According to r²SCAN+U+rVV10, Rb3Ag2FeCl9 in P-3m1 has a states at the Fermi level per eV per atom of its element (Ag 4d) of 0.32, a states at the Fermi level per eV per atom of its element (Fe 3d) of 0.010 and a states at the Fermi level per eV per atom of its element (Cl 3p) of 0.11.
At the r²SCAN+U level, FrNi(CO$_3$)$_2$ in R$\bar{3}$ shows a states at the Fermi level per eV per atom of its element (Ni 3d) of 0.18, a states at the Fermi level per eV per atom of its element (C 2p) of 0.002 and a states at the Fermi level per eV per atom of its element (O 2p) of 0.29.
At the r²SCAN+rVV10 level, Co$_2$PtTe$_6$ in P$\bar{3}$1m shows a states at the Fermi level per eV per atom of its element (Co 3d) of 0.42, a states at the Fermi level per eV per atom of its element (Pt 5d) of 0.10, a states at the Fermi level per eV per atom of its element (Te 5s) of 0.010 and a states at the Fermi level per eV per atom of its element (Te 5p) of 0.42.
At the r2SCAN level, VNiRuGe in I-4m2 shows a states at the Fermi level per eV per atom of its element (V 3d) of 0.68, a states at the Fermi level per eV per atom of its element (Ni 3d) of 0.16, a states at the Fermi level per eV per atom of its element (Ru 4d) of 0.17, a states at the Fermi level per eV per atom of its element (Ge 4s) of 0.017 and a states at the Fermi level per eV per atom of its element (Ge 4p) of 0.054.
According to r2SCAN, CaRhIr$_2$B$_2$ in Cmmm has a states at the Fermi level per eV per atom of its element (Ca 3d) of 0.11, a states at the Fermi level per eV per atom of its element (Rh 4d) of 0.20, a states at the Fermi level per eV per atom of its element (Ir 5d) of 0.16 and a states at the Fermi level per eV per atom of its element (B 2p) of 0.10.
At the r2SCAN level, Ti$_4$ZnPN$_2$ in P$\bar{6}$m2 shows a states at the Fermi level per eV per atom of its element (Ti 3d) of 0.64, a states at the Fermi level per eV per atom of its element (Zn 3d) of 0.020, a states at the Fermi level per eV per atom of its element (P 3p) of 0.084 and a states at the Fermi level per eV per atom of its element (N 2p) of 0.041.
According to r²SCAN+rVV10, PtSiBi in R$\bar{3}$m has a states at the Fermi level per eV per atom of its element (Pt 5d) of 0.13, a states at the Fermi level per eV per atom of its element (Si 3p) of 0.22, a states at the Fermi level per eV per atom of its element (Bi 6s) of 0.021 and a states at the Fermi level per eV per atom of its element (Bi 6p) of 0.44.
According to r2SCAN, V$_3$WAl in P$\bar{1}$ has a states at the Fermi level per eV per atom of its element (V 3d) of 0.99, a states at the Fermi level per eV per atom of its element (W 5d) of 0.40 and a states at the Fermi level per eV per atom of its element (Al 3p) of 0.24.
According to r2SCAN, RuPdZnSn in Pmmm has a states at the Fermi level per eV per atom of its element (Ru 4d) of 0.72, a states at the Fermi level per eV per atom of its element (Pd 4d) of 0.23, a states at the Fermi level per eV per atom of its element (Zn 3d) of 0.008, a states at the Fermi level per eV per atom of its element (Sn 5s) of 0.029 and a states at the Fermi level per eV per atom of its element (Sn 5p) of 0.30.
At the r2SCAN level, MnCoRh$_6$ in P4/mmm shows a states at the Fermi level per eV per atom of its element (Mn 3d) of 0.44, a states at the Fermi level per eV per atom of its element (Co 3d) of 1.36 and a states at the Fermi level per eV per atom of its element (Rh 4d) of 1.00.
According to r2SCAN, Ni$_3$PdGe$_4$ in Pm has a states at the Fermi level per eV per atom of its element (Ni 3d) of 0.34, a states at the Fermi level per eV per atom of its element (Pd 4d) of 0.15, a states at the Fermi level per eV per atom of its element (Ge 4s) of 0.061 and a states at the Fermi level per eV per atom of its element (Ge 4p) of 0.21.
According to r²SCAN+rVV10, La$_2$MgAlTe$_5$ in Cmc2$_1$ has a states at the Fermi level per eV per atom of its element (La 5d) of 0.55, a states at the Fermi level per eV per atom of its element (La 4f) of 0.15, a states at the Fermi level per eV per atom of its element (Al 3p) of 0.13, a states at the Fermi level per eV per atom of its element (Te 5s) of 0.011 and a states at the Fermi level per eV per atom of its element (Te 5p) of 0.042.
According to r2SCAN, CaPtAgAl$_5$ in Imm2 has a states at the Fermi level per eV per atom of its element (Ca 3d) of 0.21, a states at the Fermi level per eV per atom of its element (Pt 5d) of 0.15, a states at the Fermi level per eV per atom of its element (Ag 4d) of 0.048 and a states at the Fermi level per eV per atom of its element (Al 3p) of 0.24.
At the r2SCAN level, PdGe$_2$ in Pnnm shows a states at the Fermi level per eV per atom of its element (Pd 4d) of 0.17, a states at the Fermi level per eV per atom of its element (Ge 4s) of 0.044 and a states at the Fermi level per eV per atom of its element (Ge 4p) of 0.36.
According to r2SCAN, Ca$_2$Pd$_2$ZnAl in Ibam has a states at the Fermi level per eV per atom of its element (Ca 3d) of 0.44, a states at the Fermi level per eV per atom of its element (Pd 4d) of 0.17, a states at the Fermi level per eV per atom of its element (Zn 3d) of 0.008 and a states at the Fermi level per eV per atom of its element (Al 3p) of 0.69.
At the r2SCAN level, ScCo$_2$Sn in P6$_3$/mmc shows a states at the Fermi level per eV per atom of its element (Sc 3d) of 0.44, a states at the Fermi level per eV per atom of its element (Co 3d) of 0.53, a states at the Fermi level per eV per atom of its element (Sn 5s) of 0.012 and a states at the Fermi level per eV per atom of its element (Sn 5p) of 0.21.
At the r2SCAN level, HfZrAu$_6$ in Pmm2 shows a states at the Fermi level per eV per atom of its element (Hf 5d) of 0.97, a states at the Fermi level per eV per atom of its element (Zr 4d) of 1.16 and a states at the Fermi level per eV per atom of its element (Au 5d) of 0.088.
At the r2SCAN level, Hf$_6$BSb$_2$ in P$\bar{6}$2m shows a states at the Fermi level per eV per atom of its element (Hf 5d) of 0.36, a states at the Fermi level per eV per atom of its element (B 2p) of 0.032, a states at the Fermi level per eV per atom of its element (Sb 5s) of 0.002 and a states at the Fermi level per eV per atom of its element (Sb 5p) of 0.042.
According to r2SCAN, LaNi$_3$CuZn in P2/m has a states at the Fermi level per eV per atom of its element (La 5d) of 0.44, a states at the Fermi level per eV per atom of its element (La 4f) of 0.035, a states at the Fermi level per eV per atom of its element (Ni 3d) of 0.30, a states at the Fermi level per eV per atom of its element (Cu 3d) of 0.063 and a states at the Fermi level per eV per atom of its element (Zn 3d) of 0.009.
At the r²SCAN+rVV10 level, BaZrSb$_2$ in R$\bar{3}$m shows a states at the Fermi level per eV per atom of its element (Ba 5d) of 0.17, a states at the Fermi level per eV per atom of its element (Zr 4d) of 0.28, a states at the Fermi level per eV per atom of its element (Sb 5s) of 0.002 and a states at the Fermi level per eV per atom of its element (Sb 5p) of 0.14.
According to r2SCAN, ZrRhGe in P$\bar{6}$2m has a states at the Fermi level per eV per atom of its element (Zr 4d) of 0.20, a states at the Fermi level per eV per atom of its element (Rh 4d) of 0.12, a states at the Fermi level per eV per atom of its element (Ge 4s) of 0.009 and a states at the Fermi level per eV per atom of its element (Ge 4p) of 0.052.
At the r2SCAN level, SrAlIrO$_6$ in P312 shows a states at the Fermi level per eV per atom of its element (Sr 4d) of 0.033, a states at the Fermi level per eV per atom of its element (Al 3p) of 0.020, a states at the Fermi level per eV per atom of its element (Ir 5d) of 0.86 and a states at the Fermi level per eV per atom of its element (O 2p) of 0.24.
At the r2SCAN level, PaCo5P2 in Immm shows a states at the Fermi level per eV per atom of its element (Pa 6d) of 0.18, a states at the Fermi level per eV per atom of its element (Pa 5f) of 0.48, a states at the Fermi level per eV per atom of its element (Co 3d) of 0.54 and a states at the Fermi level per eV per atom of its element (P 3p) of 0.098.
According to r2SCAN, Sc$_2$HfAl$_6$ in P6/mmm has a states at the Fermi level per eV per atom of its element (Sc 3d) of 0.53, a states at the Fermi level per eV per atom of its element (Hf 5d) of 0.57 and a states at the Fermi level per eV per atom of its element (Al 3p) of 0.14.
At the r2SCAN level, TiTa$_3$Ir$_4$ in P4/mmm shows a states at the Fermi level per eV per atom of its element (Ti 3d) of 0.95, a states at the Fermi level per eV per atom of its element (Ta 5d) of 0.83 and a states at the Fermi level per eV per atom of its element (Ir 5d) of 0.33.
According to r2SCAN, Ti$_6$Ir$_5$Zn in C2/m has a states at the Fermi level per eV per atom of its element (Ti 3d) of 0.60, a states at the Fermi level per eV per atom of its element (Ir 5d) of 0.15 and a states at the Fermi level per eV per atom of its element (Zn 3d) of 0.011.
According to r2SCAN, CaRhGe$_2$ in Cmcm has a states at the Fermi level per eV per atom of its element (Ca 3d) of 0.27, a states at the Fermi level per eV per atom of its element (Rh 4d) of 0.48, a states at the Fermi level per eV per atom of its element (Ge 4s) of 0.066 and a states at the Fermi level per eV per atom of its element (Ge 4p) of 0.32.
At the r2SCAN level, Y$_4$GaSe$_3$ in Cmmm shows a states at the Fermi level per eV per atom of its element (Y 4d) of 0.54, a states at the Fermi level per eV per atom of its element (Ga 4s) of 0.003, a states at the Fermi level per eV per atom of its element (Ga 4p) of 0.41 and a states at the Fermi level per eV per atom of its element (Se 4p) of 0.064.
According to r2SCAN, BaYSn$_2$ in P4/mmm has a states at the Fermi level per eV per atom of its element (Ba 5d) of 0.55, a states at the Fermi level per eV per atom of its element (Y 4d) of 0.47, a states at the Fermi level per eV per atom of its element (Sn 5s) of 0.020 and a states at the Fermi level per eV per atom of its element (Sn 5p) of 0.39.
According to r2SCAN, ScPd$_2$Al$_3$ in P6/mmm has a states at the Fermi level per eV per atom of its element (Sc 3d) of 0.69, a states at the Fermi level per eV per atom of its element (Pd 4d) of 0.21 and a states at the Fermi level per eV per atom of its element (Al 3p) of 0.33.
According to r2SCAN, CeRuH5 in Immm has a states at the Fermi level per eV per atom of its element (Ce 5d) of 0.036, a states at the Fermi level per eV per atom of its element (Ce 4f) of 2.95, a states at the Fermi level per eV per atom of its element (Ru 4d) of 0.32 and a states at the Fermi level per eV per atom of its element (H 1s) of 0.007.
At the r2SCAN level, CeVOTe$_2$ in C2/m shows a states at the Fermi level per eV per atom of its element (Ce 5d) of 0.058, a states at the Fermi level per eV per atom of its element (Ce 4f) of 1.84, a states at the Fermi level per eV per atom of its element (V 3d) of 0.80, a states at the Fermi level per eV per atom of its element (O 2p) of 0.041, a states at the Fermi level per eV per atom of its element (Te 5s) of 0.007 and a states at the Fermi level per eV per atom of its element (Te 5p) of 0.22.